DFT results

ordered Ba0.25Ca0.75Se in P6_3/mmc, hexagonal, at 300 K
functional: r2SCAN+rVV10
lattice thermal conductivity along the a axis: 5.1 W/(m K)
κph ∥ b: 5.1 W/(m K)
lattice thermal conductivity along the c axis: 4.0 W/(m K)

ordered Hf0.5Ti0.5S2 in P2/m, monoclinic, at 300 K
functional: r2SCAN+rVV10
lattice thermal conductivity along the a axis: 3.0 W/(m K)
κph ∥ b: 5.3 W/(m K)
lattice thermal conductivity along the c axis: 1.5 W/(m K)

PtS in P4_2/m, tetragonal, at 600 K
functional: r²SCAN
lattice thermal conductivity along the a axis: 14 W/(m K)
κph ∥ b: 14 W/(m K)
lattice thermal conductivity along the c axis: 13 W/(m K)

HfMg2O4 in C2/m, monoclinic, at 600 K
functional: r²SCAN
lattice thermal conductivity along the a axis: 4.5 W/(m K)
κph ∥ b: 8.0 W/(m K)
lattice thermal conductivity along the c axis: 5.5 W/(m K)

RhMnCa2O6 in P2_1/m, monoclinic, at 600 K
functional: r2SCAN+U
lattice thermal conductivity along the a axis: 3.3 W/(m K)
κph ∥ b: 3.8 W/(m K)
lattice thermal conductivity along the c axis: 3.5 W/(m K)

DySI in Pmmn, orthorhombic, at 600 K
functional: r2SCAN+rVV10
lattice thermal conductivity along the a axis: 1.5 W/(m K)

SnPdSe3 in C2/m, monoclinic, at 600 K
functional: r2SCAN+rVV10
lattice thermal conductivity along the a axis: 0.51 W/(m K)
κph ∥ b: 6.1 W/(m K)
lattice thermal conductivity along the c axis: 0.42 W/(m K)

CuAu-ordered AlCuS2, at 600 K
functional: r²SCAN
κph: 4.7 W/(m K)
lattice thermal conductivity without isotope scattering: 4.7 W/(m K)
lattice thermal conductivity at a crystallite size of 100 nm: 2.7 W/(m K)
phonon thermal diffusivity: 2.1 mm²/s
volumetric specific heat at constant volume: 2.18 MJ/(m³ K)
mode-heat-capacity-weighted average anharmonic linewidth as a percentage of frequency: 5.9

AgSi2BO6 in C2/c, at 600 K
functional: r²SCAN
lattice thermal conductivity along the a axis: 2.6 W/(m K)
κph ∥ b: 1.8 W/(m K)
lattice thermal conductivity along the c axis: 3.6 W/(m K)

RuCo in Pmma, orthorhombic, at 300 K
functional: r²SCAN
remark: metallic, and in good metals electrons carry most of the heat; the lattice part leaves out scattering by electrons, so may be too high
lattice thermal conductivity along the a axis: 24 W/(m K)
κph ∥ b: 18 W/(m K)
lattice thermal conductivity along the c axis: 17 W/(m K)

Cu2CdSiTe2Se2 in Fmm2, at 300 K
functional: r2SCAN+rVV10
κph: 3.2 W/(m K)
lattice thermal conductivity without isotope scattering: 3.3 W/(m K)
lattice thermal conductivity at a crystallite size of 100 nm: 1.7 W/(m K)
phonon thermal diffusivity: 2.0 mm²/s
volumetric specific heat at constant volume: 1.58 MJ/(m³ K)
mode-heat-capacity-weighted average anharmonic linewidth as a percentage of frequency: 2.8

Nb3HfO6 in R-3, rhombohedral, at 300 K
functional: r²SCAN
lattice thermal conductivity along the a axis: 13 W/(m K)
κph ∥ b: 13 W/(m K)
lattice thermal conductivity along the c axis: 15 W/(m K)

MgMnO5P in Cc, monoclinic, at 300 K
functional: r2SCAN+U
κph: 4.0 W/(m K)
lattice thermal conductivity without isotope scattering: 4.0 W/(m K)
lattice thermal conductivity at a crystallite size of 100 nm: 3.2 W/(m K)
phonon thermal diffusivity: 1.6 mm²/s
volumetric specific heat at constant volume: 2.56 MJ/(m³ K)
mode-heat-capacity-weighted average anharmonic linewidth as a percentage of frequency: 2.6

Mg2CoV2O8 in Cmce, at 300 K
functional: r2SCAN+U
lattice thermal conductivity along the a axis: 8.3 W/(m K)
κph ∥ b: 7.2 W/(m K)
lattice thermal conductivity along the c axis: 8.4 W/(m K)

Cu2InAlTe4 in I-42m, at 300 K
functional: r2SCAN+rVV10
lattice thermal conductivity along the a axis: 9.6 W/(m K)
κph ∥ b: 9.6 W/(m K)
lattice thermal conductivity along the c axis: 7.6 W/(m K)

Li2O2 in Pnma, orthorhombic, at 300 K
functional: r²SCAN
κph: 6.9 W/(m K)
lattice thermal conductivity without isotope scattering: 7.0 W/(m K)
lattice thermal conductivity at a crystallite size of 100 nm: 6.2 W/(m K)
phonon thermal diffusivity: 1.8 mm²/s
volumetric specific heat at constant volume: 3.80 MJ/(m³ K)
mode-heat-capacity-weighted average anharmonic linewidth as a percentage of frequency: 5.5